Simulation summary

With PBE+D3(BJ), we obtain for ordered HfS₀.₅SeTe₀.₅ [#6] a volume per atom of 25 Å³/atom.
Calculations on a substitutional Hg impurity at the Ga site (Hg_Ga) (next to 1 Ga and 3 Se) in ordered GaSe₀.₅S₀.₅ [#187] (sublattice concentration 1/16) with LDA (remark: doubtful: it includes the strain energy of another functional's geometry) yield an energy of substitution of 1.7 eV.
Calculations on a (010)-oriented surface of PtPdSe₄ [#14] (d_slab = 8.9 Å) with PBE (remark: doubtful: it includes the strain energy of another functional's geometry) yield a surface formation energy of 0.6 J/m².
With PBEsol, we obtain for the (110) surface of HfSnS4 [Imma] (5.1 Å film) an ionization energy of 6.0 eV.
With LDA, we obtain for ScTaGe2Te2 [P4mm] a mean density of states in a window of roughly ±0.4 eV centred on EF of 0.320 states/eV per atom.
With r2SCAN+D3(BJ)-ATM, we obtain for a neutral vacancy on the Te sublattice (V_Te) (site 1 of 2) in ordered In₀.₂₅Ga₀.₇₅Te₀.₅Se₀.₅ [#156] (32-atom simulation cell, with respect to the elemental phases) (remark: doubtful: it includes the strain energy of another functional's geometry) a defect formation enthalpy ΔHf of 2.9 eV.
Calculations on a (001)-oriented surface of TiVSi₄ [#13] (d_slab = 8.1 Å) with PBE yield a mean density of states in a window of roughly ±0.2 eV centred on EF of 0.646 states/eV per atom.
Calculations on MoWSSe3 [P3m1] with PBE+D3(BJ) yield a unit-cell edge length a of 3.243 Å and a unit-cell parameter c of 12.59 Å.
With r²SCAN, we obtain for ordered Al₂Sn₀.₅Ge₀.₅SiO₇ [#8] (remark: doubtful: the cell and its end members may not have kept one structure) a ΔH_mix relative to Al₂GeSiO₇ (Cm) and Al₂SnSiO₇ (Cm) of 9.082 meV/atom.
With PBEsol, we obtain for a neutral C interstitial in LaIr3 [C2/m] (36-atom cell) a mean density of states in a window of roughly ±0.4 eV centred on EF of 0.833 states/eV per atom.
Calculations on the (100) surface of Ag2NiSn [P4/nmm] (8.3 Å film) with LDA (remark: doubtful) yield a mean density of states in a window of roughly ±0.2 eV centred on EF of 0.373 states/eV per atom.
With PBEsol, we obtain for CuAu-ordered Ga2PAs [P-4m2] a calculated max. energy gap near EF of 1.040 eV and a calculated E_LUMO − E_HOMO of 1.040 eV. In experiments on GaP0.5As0.5 (alloy, F-43m), the band gap is 2.05 eV.